Relaxed structures from a DFT study of Zn on Al's site near the interface of amorphous Al2O3 on amorphous InGaZn4O7

They can include metastable forms and reference structures, such as a clean host or a free molecule. Learned potentials proposed many of the starting structures, and made any amorphous part.

A periodic cell (Al103Ga22In22O310Zn89, net moment 1 μB), relaxed in HSE06:
546
Lattice="11 11 0 -11 11 0 0 0 25.5228" pbc="T T T"
Zn 3.568 4.402 0.035
Al -7.388 12.354 0.04
Zn 3.562 15.396 0.025
Zn 0.552 1.351 0.176
O -2.453 7.761 0.162
Zn 0.559 12.367 0.166
O -5.488 14.894 0.169
O 5.518 14.901 0.154
O -2.439 18.766 0.165
Al -0.312 4.595 0.328
Zn 2.248 6.986 0.332
Zn 5.08 8.641 0.349
Al -0.31 15.595 0.318
Zn -5.914 8.637 0.367
Zn 2.239 17.98 0.365
Zn -0.484 18.916 0.418
Zn -0.495 7.877 0.482
Ga -4.37 11.5 0.513
Ga 6.638 11.503 0.483
O -4.001 9.734 0.569
O 7.006 9.737 0.561
In -3.432 5.828 0.653
O 3.188 8.854 0.736
In -3.427 16.834 0.659
O -7.801 8.849 0.774
O 3 5.633 1.411
O -4.996 7.205 1.414
O 6.008 7.213 1.411
Zn -2.389 13.306 1.409
Zn 8.616 13.294 1.407
O 2.995 16.613 1.421
O -7.041 12.864 1.698
O 3.945 12.861 1.655
O -0.567 1.56 1.822
O -0.566 12.566 1.805
O -3.227 3.976 2.052
O -0.128 4.483 2.111
O 0.869 7.591 2.123
In -3.258 8.45 2.101
In 7.745 8.459 2.096
O -4.134 12.366 2.115
O 6.859 12.362 2.093
O -3.231 14.989 2.059
O -0.128 15.478 2.102
O 0.873 18.605 2.097
In 5.721 14.199 2.244
In -5.282 14.203 2.265
Zn 4.465 6.529 2.374
Zn 4.459 17.525 2.375
O -2.355 6.58 2.533
Zn 1.374 5.7 2.565
Zn -8.628 8.902 2.612
Zn 2.373 8.902 2.57
Zn 1.362 16.7 2.568
O -2.344 17.594 2.55
Zn -0.303 10.892 2.74
Zn 10.712 10.901 2.782
O -1.461 9.35 2.937
O -1.463 20.361 2.937
O -9.32 10.686 3.05
O 1.676 10.689 3.018
Ga 3.06 11.971 3.02
Ga -7.94 11.966 3.054
Zn 0.332 13.795 3.147
Zn 0.335 2.8 3.152
O 4.863 4.879 3.308
O 4.879 15.876 3.296
Zn -0.512 18.696 3.534
In -2.061 4.827 3.628
Zn -0.495 7.705 3.562
O -7.201 7.915 3.624
O 3.791 7.925 3.61
O -4.037 9.585 3.627
O 6.955 9.585 3.624
In -2.06 15.829 3.635
O 2.179 2.45 3.799
O 4.388 11.025 3.84
Zn 6.299 11.645 3.847
O 2.181 13.447 3.784
O -6.6 11.019 3.856
Zn -4.694 11.652 3.867
O 5.541 13.548 4.347
O 1.963 5.47 4.447
Zn -5.698 8.934 4.438
Zn 5.297 8.929 4.433
O -5.447 13.551 4.363
O 1.964 16.456 4.443
In 3.437 3.861 4.645
Ga -2.355 10.009 4.582
Ga 8.637 10.005 4.582
In 3.453 14.854 4.617
O -0.787 3.407 4.683
O -0.788 14.4 4.679
Zn -5.232 5.708 4.827
O -0.726 11.168 4.752
O 10.271 11.156 4.777
Zn -5.241 16.705 4.834
O 0.928 8.403 4.89
O 0.923 19.377 4.87
O -1.04 6.314 5.014
O -1.031 17.302 5.02
Zn 2.61 7.326 5.073
Zn -9.972 10.327 5.147
Zn 1.049 10.358 5.077
Zn 2.609 18.309 5.077
O -3.412 5.011 5.28
O 7.667 11.421 5.346
O -3.415 16.016 5.283
O -3.324 11.417 5.36
O -4.646 7.361 5.552
O 6.34 7.362 5.552
In 0.387 4.838 5.733
Zn -6.751 11.444 5.747
Zn 4.234 11.445 5.732
In 0.392 15.824 5.735
O -2.069 8.633 5.773
O -2.078 19.62 5.763
Ga -2.868 6.864 5.901
Zn -1.584 12.529 5.937
Zn 9.413 12.529 5.937
Ga -2.883 17.86 5.901
O -6.356 15.634 6.093
O 4.639 15.638 6.077
O -5.891 9.73 6.199
O 5.096 9.735 6.187
O -8.609 11.202 6.215
O 2.377 11.19 6.214
In -4.555 14.212 6.192
In 6.442 14.212 6.177
In -0.254 7.957 6.608
In -0.263 18.929 6.593
O 1.802 3.578 6.67
O 1.791 14.567 6.686
O 3.24 7.725 6.853
Zn -4.36 10.802 6.922
Zn 6.627 10.807 6.904
O 3.239 18.721 6.853
Zn 1.512 1.654 7.034
O -5.632 12.449 7.021
O 5.354 12.452 7.01
Zn 1.508 12.644 7.043
O 8.18 13.445 7.144
Zn -5.693 8.117 7.223
Zn 5.302 8.125 7.224
O -2.811 13.449 7.153
O 0.556 6.16 7.416
O 0.559 17.147 7.425
Zn -8.264 9.574 7.468
Zn 2.726 9.573 7.476
O 0.729 20.422 7.543
O -0.305 1.458 7.601
O 0.736 9.393 7.631
O -0.308 12.449 7.609
O -2.266 6.916 7.728
O -2.267 17.909 7.723
Zn 4.691 5.118 7.979
Zn 4.684 16.115 7.966
Zn 2.313 6.793 8.248
O -4.739 15.04 8.2
O 6.255 15.043 8.184
Zn 2.318 17.784 8.247
Zn -1.3 2.856 8.546
Ga 1.972 3.83 8.524
O -5.397 6.756 8.534
O 5.611 6.76 8.535
O -4.211 9.678 8.48
O 6.769 9.669 8.455
Ga 1.973 14.821 8.536
Zn -6.761 12.172 8.583
Zn 4.236 12.172 8.578
Zn -1.293 13.849 8.559
Zn 0.031 10.829 8.681
Zn 0.035 21.822 8.655
Zn -3.687 5.636 8.824
Zn -3.993 13.364 8.816
Zn 6.99 13.369 8.805
Zn -3.678 16.625 8.835
O -7.167 10.292 8.918
O 3.832 10.292 8.927
O -8.441 13.116 8.895
O 2.559 13.107 8.907
Zn -0.75 5.723 8.955
Zn -0.734 16.708 8.971
O 3.116 5.117 9.113
In -2.653 8.525 9.14
In 8.322 8.515 9.121
O 3.12 16.11 9.115
O -2.213 4.47 9.34
O 0.395 4.007 9.416
O -2.199 15.464 9.352
O 0.41 14.989 9.453
O 9.503 10.115 9.708
O -1.495 10.134 9.756
O 2.396 7.714 9.889
O -5.311 12.403 9.935
O 5.68 12.405 9.936
O 2.396 18.71 9.883
Zn 5.709 10.243 10.098
Zn -5.268 10.257 10.119
O -2.421 13.038 10.1
O 8.56 13.041 10.078
O -0.534 7.117 10.28
O -9.822 10.957 10.261
O 1.181 10.968 10.283
O -0.52 18.101 10.291
O -3.453 7.105 10.412
Zn -5.463 7.285 10.395
Zn 5.538 7.278 10.397
O -3.447 18.094 10.412
In -8.14 9.606 10.687
In 2.858 9.607 10.7
Ga 8.569 11.37 10.824
Ga -2.411 11.389 10.892
In -8.849 12.684 10.979
In 2.153 12.687 10.996
Ga -2.579 3.677 11.103
Ga 1.103 7.256 11.075
Ga -2.56 14.669 11.123
Ga 1.116 18.247 11.084
Zn 3.477 5.099 11.227
O 4.776 8.843 11.249
O -6.218 8.853 11.244
Zn 3.484 16.102 11.226
Zn 0.401 4.392 11.381
Zn -0.204 9.971 11.419
O -3.826 10.442 11.435
O 7.174 10.403 11.387
Ga -5.588 13.464 11.4
Ga 5.404 13.461 11.405
O -4.379 14.878 11.369
O 6.604 14.884 11.364
Zn 0.424 15.378 11.415
Zn -0.209 20.96 11.403
O -7.288 14.174 11.496
O 3.706 14.176 11.516
Zn -2.009 6.96 11.729
Zn -2 17.951 11.727
O -1.406 4.929 11.842
O -7.511 11.309 11.818
O 3.484 11.307 11.845
O -6.048 6.148 11.942
O 4.957 6.135 11.938
O -1.385 15.915 11.862
O 1.211 19.805 12.048
O 1.708 5.753 12.052
O 1.209 8.806 12.056
O 1.725 16.753 12.073
O 0.731 2.65 12.15
O -1.165 11.434 12.234
O 9.797 11.42 12.169
O 0.757 13.641 12.216
O -1.587 8.657 12.656
O -1.582 19.644 12.66
Zn -4.53 5.298 12.778
Zn -4.522 16.291 12.78
O -2.535 2.633 12.891
O -2.528 13.614 12.906
Zn 4.741 7.838 12.979
Zn -6.26 7.857 12.98
Zn 7.763 9.584 13.027
Ga -0.807 1.969 13.117
Zn -3.247 9.578 13.052
O -5.372 12.63 13.145
O 5.627 12.632 13.15
Ga -0.791 12.983 13.202
Al -6.882 11.527 13.42
Al 4.121 11.52 13.444
O -3.005 6.243 13.614
O -2.99 17.231 13.614
Zn 0.033 8.575 13.694
Zn 0.037 19.569 13.697
Zn -1.349 5.272 13.792
Zn -1.324 16.278 13.81
O 3.011 7.513 13.873
O 3.019 18.531 13.891
Al 2.001 6.05 14.014
Al 2.021 17.067 14.046
Zn 1.569 2.686 14.146
O -4.659 8.337 14.113
O 6.353 8.319 14.109
Ga -3.88 13.415 14.122
Ga 7.123 13.425 14.118
Zn -6.687 14.24 14.074
Zn 4.321 14.243 14.098
O 2.739 4.418 14.215
O 0.214 6.673 14.21
Zn 1.599 13.691 14.165
O 0.233 17.657 14.242
O -6.76 9.986 14.344
O -7.818 12.648 14.287
O 3.201 12.642 14.331
O -4.803 15.063 14.339
O 6.192 15.071 14.343
O 2.737 15.422 14.258
O 0.19 1.246 14.423
O -0.452 3.739 14.387
O 4.23 9.965 14.361
O -0.476 14.709 14.413
O 0.21 12.264 14.544
O -3.752 10.629 14.649
O 7.223 10.635 14.614
O 1.249 20.627 14.842
O 1.267 9.612 14.875
Al -3.438 7.32 14.974
Al -8.133 8.922 14.95
Al 2.878 8.872 14.969
Al -3.418 18.309 14.973
Al -5.198 9.773 15.272
Al 5.806 9.755 15.251
Al -10.629 10.997 15.555
Al 0.408 10.957 15.597
O -1.98 7.864 15.834
O -3.19 12.892 15.776
O 7.802 12.888 15.771
O -1.948 18.812 15.855
O 4.358 5.686 15.987
O 1.792 5.963 15.951
Al 0.179 6.694 16.027
O -1.238 10.448 16.044
O 9.718 10.412 15.955
Al -2.846 11.191 16.013
Al 8.136 11.181 15.985
O 4.345 16.696 16.027
O 1.826 17.003 16.001
Al -0.23 3.784 16.104
Al 2.961 4.436 16.13
O -6.414 14.24 16.143
Al -0.252 14.747 16.132
Al -5.1 15.766 16.051
Al 5.898 15.783 16.062
Al 0.188 17.696 16.067
O -4.186 6.38 16.236
O 4.606 14.258 16.169
Al 2.969 15.449 16.167
O -4.154 17.361 16.241
O 1.497 3.247 16.251
O 1.493 14.254 16.29
O -0.918 5.425 16.566
O 3.155 8.315 16.599
O -7.813 8.42 16.594
O -5.675 11.164 16.565
O 5.338 11.169 16.555
O -0.906 16.395 16.574
O -4.631 8.91 16.717
O 6.36 8.894 16.698
O -3.603 4.161 16.976
Al -1.291 8.95 17.002
O -3.599 15.151 16.972
Al -1.259 19.961 16.971
O 0.304 8.154 17.058
O -10.099 11.531 17.061
Al -6.18 12.784 17.104
Al 4.871 12.796 17.112
O 0.338 19.181 17.072
O -1.144 2.889 17.24
O 1.005 11.521 17.157
O -1.105 13.795 17.276
Al 3.559 6.492 17.39
Al 3.513 17.498 17.423
Al 1.611 1.993 17.522
Al -2.458 5.374 17.538
Al -3.078 13.535 17.538
Al 7.976 13.547 17.522
Al -2.477 16.397 17.517
Al 1.665 13.094 17.616
O -3.27 11.038 17.746
O 7.744 11.004 17.724
Al -4.58 7.467 17.802
Al 6.433 7.463 17.802
Al 1.927 19.664 17.83
O 3.08 4.725 17.909
Al 1.866 8.56 17.87
O -7.724 12.531 17.938
Al 6.089 10.243 17.969
Al -4.923 10.258 17.993
O 3.32 12.603 17.957
O 3.058 15.729 17.955
O 6.188 13.346 18.213
O -4.87 13.351 18.194
O 5.059 6.532 18.426
O -5.969 6.556 18.439
O 2.2 10.201 18.444
O -3.209 6.614 18.564
O 2.497 7.159 18.634
O -3.205 17.624 18.572
O 2.434 18.219 18.633
O -1.518 9.465 18.684
O -1.509 20.434 18.666
O -8.783 10.047 18.842
O 1.094 2.942 18.911
O 1.085 13.967 19
Al -0.795 3.083 19.096
O -1.828 4.585 19.09
O -5.028 8.827 19.083
O 5.986 8.818 19.071
O 8.801 12.902 19.077
O -2.323 12.973 19.116
Al -0.848 14.081 19.131
O -1.828 15.604 19.057
Al 8.95 11.143 19.234
Al 3.347 11.36 19.219
O -5.915 11.14 19.341
O 5.099 11.129 19.299
Al -2.097 11.2 19.279
Al -7.672 11.351 19.257
Al 2.514 4.178 19.458
Al 2.531 15.239 19.549
Al -5.262 14.096 19.723
Al 5.756 14.113 19.722
O 0.774 8.343 19.931
Al -0.955 8.504 20.04
O -4.537 15.687 20.048
O -4.534 4.706 20.057
O 1.158 5.277 20.062
Al -5.799 5.941 20.083
Al 5.205 5.926 20.079
O -7.064 14.11 20.096
O 3.968 14.138 20.121
O 1.131 16.353 20.063
Al -2.806 16.63 20.142
O 0.73 19.43 20.148
Al -0.995 19.511 20.065
Al -2.801 5.641 20.151
Al 2.055 6.941 20.323
O 10.672 11.261 20.259
O -0.5 11.449 20.257
Al 2.02 17.998 20.337
Al -9.822 10.16 20.421
Zn 1.023 10.201 20.43
O -1.65 7.01 20.461
O 7.763 10.814 20.547
O -1.646 17.995 20.47
O 3.587 5.576 20.641
Al 5.062 8.634 20.568
Al -5.964 8.655 20.574
O -3.27 10.813 20.58
O 3.575 16.597 20.633
O 2.534 11.399 20.746
Al 6.11 11.342 20.84
O -8.56 11.435 20.791
O -0.459 3.034 20.934
O 3.336 8.323 20.943
Al -4.911 11.355 20.898
O -7.691 8.35 20.98
O -0.547 14.131 20.967
O 5.919 13.064 21.136
O -5.147 7.17 21.188
O 5.874 7.152 21.185
O -5.115 13.08 21.158
Al 0.587 4.358 21.419
Al 0.543 15.432 21.412
O -1.434 9.207 21.623
O 5.321 9.984 21.645
O -1.485 20.195 21.64
Al -0.254 1.434 21.665
O -5.724 9.991 21.672
Al -0.314 12.526 21.679
Al 4.288 13.623 21.844
Al -6.768 13.65 21.847
O 2.202 3.757 22.049
O -2.621 5.572 22.018
O 2.165 14.829 22.006
O -2.63 16.554 22.016
O 1.831 6.651 22.119
O 1.836 17.665 22.14
Al -1.964 7.33 22.178
Al -2.558 10.506 22.221
Al 8.405 10.498 22.221
Al -1.967 18.3 22.188
O -10.059 10.092 22.358
Al 3.29 5.347 22.505
Al 2.334 11.322 22.532
O 9.235 12.138 22.517
Al 3.279 16.35 22.5
O 0.932 10.123 22.573
Al -8.656 11.332 22.582
O -1.785 12.167 22.568
Al 2.982 8.087 22.719
Al -8.02 8.079 22.75
O -7.053 12.163 22.777
O 3.953 12.154 22.771
O -6.291 15.091 22.823
O 4.714 15.083 22.811
O 1.061 1.628 22.934
O 1.074 12.683 22.851
O -0.207 4.822 22.95
O 7.64 7.932 23.007
O -3.368 7.962 22.987
O -4.178 11.329 22.996
O 6.841 11.331 22.985
O -0.219 15.858 22.969
O 4.213 6.841 23.148
Al -5.021 7.229 23.074
Al 5.98 7.221 23.079
O -6.785 6.835 23.155
Al -2.041 4.607 23.333
O -0.575 7.502 23.283
Al -2.051 15.595 23.336
O -0.561 18.512 23.272
Al -5.939 10.572 23.392
Al 5.067 10.562 23.366
O -3.458 14.397 23.408
O 7.56 14.395 23.39
Al -0.387 20.322 23.366
Al -0.385 9.313 23.458
O 3.293 9.833 23.453
O -7.75 9.858 23.488
Al 7.898 12.672 23.536
Al 0.817 6.373 23.641
Al -3.138 12.674 23.559
Al 1.642 14.29 23.729
Al 0.821 17.375 23.654
Al 1.644 3.279 23.771
O -2.04 9.955 23.893
O 8.963 9.956 23.886
Al -4.966 15.229 24.006
Al 6.044 15.231 23.991
O 2.279 5.106 24.077
O -5.248 8.869 24.088
O 5.769 8.869 24.079
O 2.28 16.106 24.078
O -4.457 5.89 24.199
O 1.927 7.881 24.186
O -4.469 16.888 24.217
O 1.942 18.879 24.222
Al -3.309 8.897 24.544
Al 7.699 8.895 24.543
O 3.003 13.751 24.735
O -7.997 13.746 24.774
Al 2.092 9.583 24.946
Al -8.883 9.581 25.003
O 0.385 3.175 25.088
O -1.921 4.758 25.114
O -5.964 11.413 25.087
O 5.045 11.412 25.063
O 0.387 14.18 25.061
O -1.927 15.753 25.118
O 0.296 20.548 25.078
O 0.278 9.499 25.18
O -3.014 12.485 25.278
O 8.008 12.485 25.26
O 0.354 6.158 25.418
O 2.157 11.332 25.438
O 0.347 17.166 25.42
O -8.831 11.327 25.509
Al 3.609 12.35 25.511
